First-principles data

Within DFT (PBE), the V(Ga)× defect (site 1 of 5) in Ga₅AlP₆ [P3m1] (48-atom supercell, elemental reference states) (remark: doubtful) is found to have a defect formation energy of 4.09 eV.
The Ge(Al) defect (6-fold site) in MgAl₂O₄ [R3m] (doped with 25% germanium) was studied in DFT (PBEsol), where its lattice constant a equals 5.833 Å, its lattice constant c equals 14.28 Å, its mean distance from the doped site to its 6 nearest neighbours equals 2.066 Å and its change in volume per atom equals 5.948 %.
CoNi₄Al₅ [P4/m] was studied in MACE-MPA-0 (machine-learned potential) (remark: without LO-TO splitting), where its top optical phonon equals 344 cm⁻¹.
The (11-20) surface of LiGaSe2 [R3m] (8.1 Å film) was studied in DFT-LDA (remark: doubtful: it includes the strain energy of another functional's geometry), where its surface energy equals 0.34 J/m².
Within PBE+D3(BJ), the Cl(S) defect in tungstenite (WS₂) [P6₃/mmc] (1-in-16 doping, with +3% equibiaxial strain parallel to (0001)) is found to have a substitution energy of 1.62 eV.
a (100)-oriented VNbO₄ surface [I4̄m2] (film 5.8 angstroms in thickness) was studied in r2SCAN meta-GGA, where its work function equals 4.22 eV.
Within PET-OMat-S (machine-learned potential), a (100)-oriented FeB-type TiSi surface (film 13.1 angstroms in thickness) is found to have a surface energy of 2.27 J/m².
Within r2SCAN meta-GGA, a (100)-oriented CaC2-type LuC₂ surface (film 7.0 angstroms in thickness) is found to have a density of states within about 0.2 eV of the Fermi level of 0.244 states/eV per atom.